Calculated properties

According to PBE+D3(BJ)+U, CuInSe₂ (space group No. 25) (remark: doubtful: it includes the strain energy of another functional's geometry) has a total energy with respect to the I-42d-ordered phase of 1.481 meV atom⁻¹. At the TPSS level, AgInS₂ (space group No. 31) (remark: doubtful: it includes the strain energy of another functional's geometry) shows a total energy with respect to the I-42d-ordered phase of 74.14 meV atom⁻¹. At the r2SCAN level, CuGaS₂ (space group No. 38) shows a total energy with respect to the I-42d-ordered phase of 99.55 meV atom⁻¹.